First-principles data

Crystal & Symmetry & System & Theory & VBM depth below vacuum [eV] \\
\hline
trigonal CdZnSSe(112̄0) surface & P3m1 & 4.1 Å thick film & r2SCAN meta-GGA & 6.37 \\
monoclinic Bi₃SbTe₆ & Cm & ultrathin sheet, 2-layer slab & DFT-LDA & 4.97 \\
rutile-type ZrO₂(0 0 1) surface & - & 8.1 Å thick film & DFT (PBEsol) & 5.19 \\
rhombohedral Be₃CdS₂Te₂(112̄0) surface & R3m & 5.9 Å thick film & DFT (PBE) & 5.56 \\